{"formula": "PtPd3Hf2", "sg": "P4mm", "xc": "r2SCAN meta-GGA", "optical absorption per unit volume of a small spherical particle in water between 400 and 700 nm [μm²/μm³]": 12, "optical absorption per unit volume of a small spherical particle in water between 700 and 1350 nm [μm²/μm³]": 8.2}
{"formula": "Cr3W", "sg": "Fm-3m", "xc": "r2SCAN meta-GGA", "mean Bader atomic volume of tungsten [Å^3]": 18.6, "mean Bader atomic volume of chromium [Å^3]": 11.6}